DFT results

DFT-PBEsol predicts that Pd6Cu (R-3) has a bulk modulus of 199 GPa.